| Compound | Symmetry | Case | Functional | Remark | Result |
|---|---|---|---|---|---|
| trigonal Al1 In1 Si2 Te6 | P312, no. 149 | - | MACE-MPA-0+D3(BJ) (machine-learned potential) | - | mean atomic volume 30 Å³/atom |
| trigonal C6 Fe1 Ge2 N6 | P-3, no. 147 | under 1 GPa pressure | DD-RSH-CAM | doubtful: the cells may differ in a second way, such as a distortion that only some of them made, so their differences needn't come from the stated change | calculated band-gap energy 6.1 eV |
| monoclinic C4H3ClN2 | P2_1/c, no. 14 | - | rVV10 | - | average Cl-site bond length (first coordination sphere) 1.740 angstrom |
| rhombohedral Pb6 S1 Te6 Zn1 | R3m, no. 160 | - | DFT (r2SCAN) | - | formation energy -0.5 eV per atom |